{"formula": "CoPdSb2(10-10)", "sg": "P-3m1", "case": "13.7 Å slab", "xc": "PET-OMat-S (machine-learned potential)", "E_surf [J/m²]": 0.8}
{"formula": "LaYS2", "sg": "R-3m", "case": "(11-20) surface, 7.9 Å film", "xc": "BLYP", "remark": "doubtful: it includes the strain energy of another functional's geometry", "E_surf [J/m²]": 0.9}
{"formula": "BaCo2Ge2(100)", "sg": "I4/mmm", "case": "7.9 Å slab", "xc": "DFT-HSE06", "remark": "doubtful: it includes the strain energy of another functional's geometry", "E_surf [J/m²]": 1.2}
{"formula": "MnO5Se2(001)", "sg": "C2/c", "case": "5.1 Å slab", "xc": "DFT-HSE06", "E_surf [J/m²]": 0.2}
{"formula": "Y6N5F", "sg": "C2/m", "case": "(010) surface, 15.5 Å film", "xc": "DFT-PBEsol", "E_surf [J/m²]": 2.7}
{"formula": "RuTi3(010)", "sg": "Immm", "case": "6.7 Å slab", "xc": "r2SCAN+rVV10", "E_surf [J/m²]": 2.5}
{"formula": "CuPdSn2(11-20)", "sg": "P-3m1", "case": "6.1 Å slab", "xc": "DFT-PBEsol", "E_surf [J/m²]": 1.1}
{"formula": "Pd2Sc3Zn(110)", "sg": "P4/mmm", "case": "7.0 Å slab", "xc": "PET-MAD-S 1.6 (machine-learned potential)", "E_surf [J/m²]": 1.3}
{"formula": "C2KRb(010)", "sg": "Pnma", "case": "14.3 Å slab", "xc": "DFT (LDA)", "remark": "doubtful: it includes the strain energy of another functional's geometry", "E_surf [J/m²]": 0.3}
{"formula": "FeSi2Zr2(100)", "sg": "P4/mbm", "case": "9.2 Å slab", "xc": "DFT-HSE06", "remark": "doubtful: it includes the strain energy of another functional's geometry", "E_surf [J/m²]": 2.2}
{"formula": "EuCuGa3", "sg": "I4mm", "case": "(100) surface, 4.2 Å film", "xc": "DFT-r2SCAN", "remark": "not the ground state", "E_surf [J/m²]": 1.1}
{"formula": "Co3AuSn2", "sg": "P-3m1", "case": "(10-10) surface, 14.9 Å film", "xc": "DFT-PBEsol", "E_surf [J/m²]": 1.5}